We ran r2SCAN on TlAgF2 (R-3m) and found that its electronic permittivity by r2SCAN is 4.37.

We ran r2SCAN on Ga$_2$Ge$_2$O$_7$ (P2$_1$/c, No. 14) and found that its electronic permittivity by r2SCAN is 3.35.

We ran r2SCAN on CuAl$_3$As$_2$Se$_2$ (P$\bar{4}$m2, No. 115) and found that its electronic permittivity by r2SCAN is 7.59.

When CdAl$_2$SiP$_4$ (I$\bar{4}$, No. 82) is calculated with r2SCAN, the electronic permittivity by r2SCAN is 8.37.

When Ra$_2$MgMoO$_6$ (Fm$\bar{3}$m, No. 225) is calculated with r2SCAN, the electronic permittivity by r2SCAN is 4.53.

We ran r2SCAN on YbZrS$_3$ (R$\bar{3}$, No. 148) and found that its electronic permittivity by r2SCAN is 19.56.

We ran r2SCAN on AcI3 (P63/mmc) and found that its electronic permittivity by r2SCAN is 3.36.

When BiZn$_7$O$_3$F$_{13}$ (P$\bar{1}$, No. 2) is calculated with r2SCAN, the electronic permittivity by r2SCAN is 3.14.

When ZnSe (F-43m) is measured, the electronic permittivity is 5.7. We ran r2SCAN on cubic ZnSe and found that its electronic permittivity by r2SCAN is 6.39.

Experimentally, CuGaSe2 (I-42d) has an electronic permittivity of 7.3 (chalcopyrite, from refractive index squared). We ran r2SCAN on chalcopyrite CuGaSe$_2$ and found that its electronic permittivity by r2SCAN is 9.50.

When Y$_2$CF$_2$ (P$\bar{3}$m1, No. 164) is calculated with r2SCAN, the electronic permittivity by r2SCAN is 6.11.

When B$_{10}$O$_9$N$_4$ (P$\bar{6}$, No. 174) is calculated with r2SCAN, the electronic permittivity by r2SCAN is 2.52.